[r²SCAN] WC-type VN (P-6m2): formation energy from the elements = -1.35 eV atom⁻¹ [expt.: VN (Fm-3m): formation enthalpy -220 kJ/mol]
[r²SCAN] Ge3 Nb1 Zr4 (100) surface (I4/mcm): vacuum work function = 3.86 eV